Calculated properties

crystal  case  functional  remark  segregation-induced change in GB specific resistance [fΩ m²]  areal resistance [fΩ m²]  average electron reflection coefficient [%]  G/A (Landauer) [×10¹⁵ S/m²]
Ru substituting for Ti at the (131) twin boundary in C54 TiSi2  2.74 solute atoms per nm², with a the shortest axis and c the longest  PBEsol + Landauer transport  the same calculation in r2SCAN missed its lab check on pure metals' clean boundaries; may not be converged  0.81  2.73  62.9  0.2306
Al-doped Σ17(530)[001] symmetric tilt grain boundary in bcc Mo  substituting for Mo, 1.15 solute atoms per nm²  r²SCAN + Landauer transport  this method missed its lab check on pure metals' clean boundaries; may not be converged  0.117  0.977  53.9  0.5518
Ru at the coherent Σ3 (112)[1-10] twin STGB of W (bcc)  substituting for W, 8.13 solute atoms per nm²  LAK + Landauer transport  the same calculation in r2SCAN missed its lab check on pure metals' clean boundaries; the solute changed the boundary's structure; the functionals differ widely on the added resistance; may not be converged  0.55  1.65  54.8  0.3312
Mg at the (11-21)[1-100] symmetric tilt grain boundary in hcp Ru  substituting for Ru, 1.19 solute atoms per nm²  LAK + Landauer transport  the same calculation in r2SCAN missed its lab check on pure metals' clean boundaries; may not be converged  0.109  0.507  44.3  0.8736
Σ3 (111)[1-10] symmetric tilt grain boundary of CsCl-structured RuAl with substitutional Mo on Al sites  1.62 solute atoms per nm²  LAK + Landauer transport  the same calculation in r2SCAN missed its lab check on pure metals' clean boundaries; the solute hardly binds there; the solute's site lies off the boundary plane; may not be converged  -0.060  1.46  67.0  0.4574
Zn solute at the fcc Rh Σ3 (112)[1-10] STGB  substituting for Rh, 2.83 solute atoms per nm²  LAK + Landauer transport  the same calculation in r2SCAN missed its lab check on pure metals' clean boundaries; may not be converged  0.115  0.463  51.9  1.121
titanium substituting for Si at the Σ3 (112)[1-10] symmetric tilt grain boundary in fluorite CoSi2  2.89 solute atoms per nm²  PBEsol + Landauer transport  the same calculation in r2SCAN missed its lab check on pure metals' clean boundaries; may not be converged  0  1.60  56.7  0.3539
W substituting for Sc at the Σ3 (112)[1-10] symmetric tilt grain boundary of L1₂ Al3Sc  0.61 solute atoms per nm²  PBEsol + Landauer transport  the same calculation in r2SCAN missed its lab check on pure metals' clean boundaries; may not be converged  0.12  1.85  51.1  0.2758
Σ9(221)[1-10] STGB in CsCl-type NiAl with Ta substituted for Al  4.06 solute atoms per nm²  PBEsol + Landauer transport  the same calculation in r2SCAN missed its lab check on pure metals' clean boundaries; a lower structure may exist; may not be converged  0.34  1.40  59.8  0.4273
Si-doped Σ5 (210)[001] symmetric tilt grain boundary in fcc Al  substituting for Al, 1.12 solute atoms per nm²  r²SCAN + Landauer transport  this method missed its lab check on pure metals' clean boundaries; may not be converged  0  0.436  38.1  0.8740
Ni at the Σ13 (510)[001] symmetric tilt grain boundary in fcc Cu  substituting for Cu, 1.02 solute atoms per nm²  r²SCAN + Landauer transport  this method missed its lab check on pure metals' clean boundaries; the solute hardly binds there; the solute's site lies off the boundary plane; may not be converged  0.018  0.130  12.8  0.9846
P substituting for Cu at the Σ5 (310)[001] symmetric tilt grain boundary in θ-CuAl2  2.2 solute atoms per nm²  r²SCAN + Landauer transport  this method missed its lab check on pure metals' clean boundaries; may include another fault beside the boundary; may not be converged  0.224  0.727  40.2  0.5528